Calculations on In(001) [I4/mmm] grown on SrO(100) [Fm-3m] with r²SCAN+rVV10 (remark: this method failed a lab check: work of separation) yield a work of separation of 0.632 J/m².

Calculations on Pt(100) [Fm-3m] grown on ZnGa₂Te₄(100) [I-4] with r²SCAN+rVV10 (remark: this method failed a lab check: work of separation) yield a work of separation of 2.61 J/m².

With r2SCAN, we obtain for Hf₆PtAlSb (space group P-6) an energy given off on taking up solid Mg of 0.00 eV per Mg atom and a mass that the first step takes up as Mg of 2.9 %.

Calculations on ZrO₂(001) [P4₂/nmc] grown on HfO₂(001) [P4₂/nmc], coincidence cell 2 with r²SCAN+rVV10 yield a work of separation of 3.39 J/m², a shortest distance across of 2.36 Å and an interface dipole of -0.0992 eV.

Calculations on MgO(100) [Fm-3m] grown on Ba₂PdF₆(100) [Cmce] with r²SCAN+rVV10 yield a work of separation of 0.862 J/m², a shortest distance across of 1.99 Å and an interface dipole of -0.0699 eV.

With r²SCAN+rVV10 with HSE06 band edges, we obtain for the ZrO₂(110) [Fm-3m]/Ca₂Nb₂O₇(110) [Fd-3m] interface a valence offset (film less substrate) of -0.748 eV and a conduction offset (film less substrate) of 1.32 eV.

With r²SCAN+rVV10, we obtain for monolayer PdSe₂ supported on Pb(110) a unrelaxed work of separation of 0.524 J/m², a spacing of 2.60 Å, a work function of the contact of 3.78 eV and a change of vacuum level on adding the sheet of 0.682 eV.

Calculations on Ti₅Si₃(10-10) [P6₃/mcm] grown on In₂O₃(110) [Ia-3] with r²SCAN+rVV10 (remark: this method failed a lab check: work of separation) yield a work of separation of 4.08 J/m².